Computed values

crystal  space group  system  expt.  method  remark  result
Sr2CuO3  Immm  -  -  r2SCAN  -  density of states within about 0.4 eV of the Fermi level 0.128 states/eV per atom
Sc$_{2}$AlGaO$_{6}$  R3  -  -  PBEsol  -  hole mass (harmonic mean over directions) 1.810 m_e
GeSc$_{2}$SeTe$_{3}$  Imm2  (100) facet, thickness t = 8.6 Å  -  HSE06  -  ionization potential 4.83 eV
Ag2Mg3Zn  P63/mmc  -  -  PET-OMAD-S (machine-learned potential)  -  energy of formation 0.06 eV per atom
Ti$_{3}$GeS$_{4}$Se$_{4}$  -  two-dimensional crystal  -  PBEsol  -  mean distance to the nearest neighbour 2.424 Å; height between the outermost atoms 3.012 Å; lattice constant a 6.939 Å; mean distance from Ti to its 6 nearest neighbours 2.479 Å; mean distance from Ge to its 6 nearest neighbours 2.497 Å
LuRuB$_{4}$  Pbam  (010) facet, thickness t = 17.1 Å  -  r2SCAN  -  density of states within about 0.2 eV of the Fermi level 0.214 states/eV per atom
InGaBi$_{2}$  P$\bar{4}$m2  -  -  PBE  -  density of states within about 0.4 eV of the Fermi level 0.342 states/eV per atom
bcc Fe  Im-3m  (001) surface, 7.0 Å film  -  PBEsol  -  net moment 2.53 μB per atom
face-centered cubic metallic rhodium  -  (111) facet, thickness t = 10.9 Å  -  rev-vdW-DF2  -  density of states within about 0.2 eV of the Fermi level 1.589 states/eV per atom
TaNbN$_{2}$  P$\bar{3}$m1  neutral Nb vacancy ($\mathrm{V_{Nb}}$), supercell of 32 atoms  -  PBEsol  -  mean outward shift of the defect site's first shell of neighbours 0.041 Å; largest shift of a host atom 0.067 Å
Rb$_{2}$ZnNiCl$_{6}$  P$\bar{3}$m1  -  -  optB88-vdW  -  volume 24.8 Å³ per atom
Zr2InC MAX phase  P63/mmc  (10-10) surface, 11.5 Å film  -  r2SCAN  doubtful: it includes the strain energy of another functional's geometry  surface energy 2.32 J/m²
B2 CoGa  Pm-3m  -  formation enthalpy = -71 kJ/mol (B2)  PET-OMat-S (machine-learned potential)  -  energy of formation -0.27 eV per atom
rock-salt InN  Fm-3m  (001) surface, 14.0 Å film  -  PBEsol  -  density of states within about 0.2 eV of the Fermi level 0.059 states/eV per atom
CuAl$_{7}$  R$\bar{3}$m  (11$\bar{2}$0) facet, thickness t = 7.1 Å  -  LDA  -  density of states within about 0.2 eV of the Fermi level 0.405 states/eV per atom
Sn$_{2}$SSe  R$\bar{3}$m  neutral S vacancy ($\mathrm{V_{S}}$), supercell size: 28 atoms, reference: pure elements  -  PBEsol  doubtful  defect formation energy 1.91 eV
tetragonal PbTiO3  P4mm  Bi substituting for Ti, 1 in 6  -  PBEsol+U  -  net spin moment of the cell 1 μB; largest spin moment on one atom 0.249 μB
TaMnAl$_{10}$  P312  neutral Al vacancy ($\mathrm{V_{Al}}$) (site 4 of 5), supercell size: 36 atoms, reference: pure elements  -  PBEsol  -  defect formation energy 1.35 eV
Bi2Sb2SeTe5  Cm  -  -  SevenNet-l3i5+D3(BJ) (machine-learned potential)  -  bulk modulus 36 GPa
alpha-caesium antimony chloride  P321  substitutional Pb impurity at the Sb site ($\mathrm{Pb_{Sb}}$), 1 in every 4 substituted  -  PBE  doubtful: it includes the strain energy of another functional's geometry  substitution energy 0.29 eV
Sn2PtSe6  P-3m1  Hf substituting for Sn, 1 in 8  -  PBE+D3(BJ)  -  lattice constant a 3.821 Å; lattice constant c 16.66 Å; mean distance from the doped site to its 6 nearest neighbours 2.676 Å; change in volume per atom -0.365 %
Nb$_{3}$Ir  Pm$\bar{3}$n  substitutional Pd impurity at the Ir site ($\mathrm{Pd_{Ir}}$), 1 in every 8 substituted  -  PBEsol  -  substitution energy 1.04 eV
PtTe  R$\bar{3}$m  two-dimensional crystal, 3 monolayers  -  LDA  -  cleavage energy 0.67 J/m²
FeB-type hafnium monosilicide  Pnma  (010) facet, thickness t = 3.8 Å  -  PBE  -  density of states within about 0.2 eV of the Fermi level 0.616 states/eV per atom
WMo3Te8  P-6m2  neutral W-on-Te antisite (site 3 of 4), 36-atom cell, from the pure elements  -  PET-OMat-S (machine-learned potential)  doubtful: it includes the strain energy of another functional's geometry  defect formation energy 4.39 eV
Sc2InN3  P-3m1  neutral In vacancy, 24-atom cell  -  PBE  -  mean outward shift of the defect site's first shell of neighbours 0.107 Å; largest shift of a host atom 0.113 Å
beta-Ag2Te  P21/c  (010) surface, 6.8 Å film  -  PBE  -  mean distance to the nearest neighbour 2.759 Å; distance between the film's outermost nuclei 6.011 Å; shortest distance between two atoms 2.722 Å
cubic zirconium oxide  -  -  Young's modulus = 200 GPa (cubic, ceramic, 293 K), Poisson's ratio = 0.31 (cubic, 298 K); ZrO2 (monoclinic, P21/c): shear modulus = 97 GPa (polycrystal, extrapolated to zero porosity); ZrO2 (phase not stated): longitudinal speed of sound = 7020 m/s (ceramic, sample density 5.70 g/cm3), transverse speed of sound = 3660 m/s, or 3.66 km/s (ceramic, sample density 5.70 g/cm3)  r²SCAN+rVV10  -  shear modulus (Hill average) 117.6 GPa; Young's modulus (Hill average) 306.9 GPa; Poisson's ratio (Hill average) 0.304; longitudinal speed of sound in a polycrystal 8.194 km/s; transverse speed of sound in a polycrystal 4.344 km/s; elastic Debye temperature 651.1 K
Hf2Cd  I4/mmm  (001) surface, 20.6 Å film  -  PBE  -  work function 4.16 eV
MgZn2SeTe2  Imm2  -  -  CHGNet 0.3.0 (machine-learned potential)  -  volume 28.8 Å³ per atom
MgZnO$_{2}$  -  slab model of the (11$\bar{2}$0) surface, around 8 Å thick, {110} surface in the parent cubic setting, substitutional Sn on the outermost Zn sites  -  PBE+D3(BJ)  -  electron affinity 2.56 eV
BiTaTe$_{4}$  Pmn2$_{1}$  (100) facet, thickness t = 3.9 Å  -  PBEsol  -  mean distance to the nearest neighbour 2.668 Å; distance between the film's outermost nuclei 3.022 Å; shortest distance between two atoms 2.604 Å